According to rSCAN, HfTiV2O8 (C222) has a density of states within about 0.4 eV of the Fermi level of 0.407 states/eV per atom, a spin polarisation near the Fermi level of 99.57 % and a largest spin moment on one atom of 1.053 μB.
At the PBEsol level, Hf5ZrN6 (#12) (-3% biaxial (001) strain at constant perpendicular cell length) shows a density of states within about 0.4 eV of the Fermi level of 0.278 states/eV per atom, an energy relative to the unstrained cell of 46.41 meV/atom and a mean in-plane stress, positive in tension of -22.92 GPa.
According to PBEsol, Hf6CoNi3Si6 (Cm) (+1.5% biaxial strain in the (001) plane, other dimensions held) has a density of states within about 0.4 eV of the Fermi level of 0.536 states/eV per atom and a mean in-plane stress, positive in tension of 5.986 GPa.
According to PBE, Ti2CN (Cmmm) (+3% shear strain between [100] and [010]) has a density of states within about 0.4 eV of the Fermi level of 0.314 states/eV per atom, an energy relative to the unstrained cell of 5.870 meV/atom and a shear stress of 6.295 GPa.
According to PBE, MoPt2Si3 (Pmc21) (-0.5% uniaxial strain along [001]) has a density of states within about 0.4 eV of the Fermi level of 0.203 states/eV per atom.
According to r2SCAN, LiAgO (#123) has a density of states within about 0.4 eV of the Fermi level of 0.082 states/eV per atom.
According to PBE, In6PAs3Sb2 (P3m1) (-2.4% biaxial strain in the (0001) plane) has a density of states within about 0.4 eV of the Fermi level of 0.451 states/eV per atom and a mean in-plane stress, positive in tension of -1.951 GPa.
At the r2SCAN level, WMo2N3 (C2/m) (+3.6% shear strain between [100] and [010]) shows a density of states within about 0.4 eV of the Fermi level of 0.448 states/eV per atom, an energy relative to the unstrained cell of 10.55 meV/atom and a shear stress of 9.385 GPa.
At the WC level, PdAu (I4/mmm) (remark: doubtful: the average over energy may be far from the value at the Fermi level itself, and can even change the other way) shows a density of states within about 0.4 eV of the Fermi level of 0.759 states/eV per atom.
According to PBEsol, Zr3Ti4N7 (Immm) has a density of states within about 0.4 eV of the Fermi level of 0.387 states/eV per atom.
According to PW91, Ba4Bi3 (#220) (remark: doubtful) has a density of states within about 0.4 eV of the Fermi level of 0.609 states/eV per atom.
At the PBE level, Sr3NbRu2O9 (#65) ((001) plane strained biaxially by +2%) shows a density of states within about 0.4 eV of the Fermi level of 0.390 states/eV per atom, a spin polarisation near the Fermi level of -23.39 %, a largest spin moment on one atom of 0.842 μB, an energy relative to the unstrained cell of 10.58 meV/atom and a mean in-plane stress, positive in tension of 6.009 GPa.
At the PBEsol level, AuAg2Cu2In7 (#3) (-3% biaxial (001) strain at constant perpendicular cell length) shows a density of states within about 0.4 eV of the Fermi level of 0.351 states/eV per atom and a mean in-plane stress, positive in tension of -6.365 GPa.
At the PBE level, Mn2PI (#8) shows a density of states within about 0.4 eV of the Fermi level of 0.424 states/eV per atom and a largest spin moment on one atom of 3.654 μB.
At the SCAN level, W3MoSe2Te6 (Pm) shows a density of states within about 0.4 eV of the Fermi level of 0.223 states/eV per atom.
According to LDA, Ta2NbPS10 (Pmm2) (at 1 GPa) (remark: doubtful: the cell's symmetry or starting geometry may have kept it from a lower structure) has a density of states within about 0.4 eV of the Fermi level of 0.422 states/eV per atom.